Simulation summary

1. intermetallic RhAl (Pm3̄m, #221), Au solute, element-rich limits at μi = μi(pure element) or where a vacancy formation energy reaches zero, other compounds neglected: optB86b-vdW on r2SCAN geometries (remark: the same calculation in r2SCAN missed its lab check; this route is in doubt) activation energy for Rh-vacancy-mediated diffusion at equilibrium under Rh-rich conditions, referenced to the most stable site 6.67 eV, Q (V_Rh mechanism, equilibrium, Al-rich, from the most stable site) 3.02 eV
2. reaction Ru(Me-amd)2(CO)2* → Ru(Me-amd)2(CO)* + CO* on Ru(0001) precovered with 4.4 C2H5 per nm², 1.59 nm² cell, Me-amd: N,N'-dimethylacetamidinate: harmonic transition-state theory on optB88-vdW//rev-vdW-DF2 (remark: the same calculation in rev-vdW-DF2 missed its lab check on clean surfaces' barriers; the layer rearranges into a higher form than its reference, and a lower one may exist; the barrier may be too high, as the path starts above the reactants' lowest state; the search may have missed a lower arrangement of the layer; may be too fast, as any rise to the separated fragments isn't counted) log₁₀ of the forward rate constant kf (s⁻¹) at 200 °C 7.3, log₁₀ of the forward rate constant kf (s⁻¹) at 300 °C 8.3, log₁₀ of the forward rate constant kf (s⁻¹) at 400 °C 9.0